DFT results

Crystal, Space group, Case, Functional, Remark, Result
monoclinic Bi2Sb2SeTe5, C2/m, "two-dimensional crystal, 2 layers", r2SCAN+rVV10, -, electron affinity 4.49 eV
monoclinic ZnMg2O3 (100), C2/m, 19.2 Å film, MACE-MPA-0 (machine-learned potential), -, surface energy γ 0.68 J/m2
monoclinic FePTe3, C2/m, -, rVV10, doubtful, D(E) averaged from about 0.2 eV below to about 0.2 eV above EF 0.584 states/eV per atom
monoclinic TiHf4C2N3, Cm, "neutral Ti-on-Hf antisite defect (Ti_Hf) (site 3 of 4), 30-atom cell", optB88-vdW, -, D(E) averaged from about 0.4 eV below to about 0.4 eV above EF 0.251 states/eV per atom